{"compound": "a free-standing (-111) film of 6 cation layers cut from monoclinic (P21/c) Hf0.5Zr0.5O2", "system": "Hf and Zr in alternate planes, with 2 H2O taken up on each face, doped with 2 Y for Hf and 1 O vacancy per 44 Å² cell, dopants in the middle layers", "method": "r2SCAN+rVV10", "remark": "not checked against measurements", "average effective coordination number of Y": 6.4, "average nearest-neighbor bond length of Y [Å]": 2.259, "average Bader charge of Y [e]": 2.24, "distance between the two closest Y atoms [Å]": 4.01, "d_min(Y–V_O) [Å]": 2.13, "mean change of the bond vectors well away from the dopants [Å]": 0.06}
{"compound": "free-standing (010) slab of polar orthorhombic (Pca21) ZrO2 with 6 cation layers", "system": "polar axis c, 2×1 cell, bare, doped with 2 Y for Zr and 1 O vacancy per 54 Å² cell, dopants in the second cation layer", "method": "r2SCAN+rVV10", "remark": "not checked against measurements; the doped film is only metastable", "average effective coordination number of Y": 6.8, "average nearest-neighbor bond length of Y [Å]": 2.284, "average Bader charge of Y [e]": 2.24, "distance between the two closest Y atoms [Å]": 5.09, "d_min(Y–V_O) [Å]": 2.67, "mean change of the bond vectors well away from the dopants [Å]": 0.06}